Simulation summary

At the PBE level, LaScTe(100) surface in P4/nmm, #129 (11.1 Å thick layer) shows a γ_surf of 0.81 J/m^2.
According to LDA, FeTi2S4(001) surface in C2/m, #12 (15.0 Å thick layer) (remark: doubtful) has a γ_surf of 1.90 J/m^2.
At the PBEsol+D3(BJ) level, the (11-20) surface of CdHgSeTe in P3m1 (9.1 Å film) (remark: doubtful: it includes the strain energy of another functional's geometry) shows a γ_surf of 0.43 J/m^2.
According to PET-OMat-S (machine-learned potential), AlSb(110) surface in Cmcm, #63 (4.2 Å thick layer) has a γ_surf of 0.22 J/m^2.
At the WC level, L12 Cu3Au(111) surface in Pm-3m, #221 (8.6 Å thick layer) shows a γ_surf of 1.64 J/m^2.
At the LDA level, chalcopyrite AgInS2(110) surface (6.3 Å thick layer) shows a γ_surf of 0.56 J/m^2.
At the PBE level, ordered Ge0.5Si0.5O2(100) surface in Cmmm, #65 (12.3 Å thick layer) shows a γ_surf of 0.96 J/m^2.
At the r2SCAN level, L21 Ru2TiSn(110) surface (4.4 Å thick layer) shows a γ_surf of 2.05 J/m^2.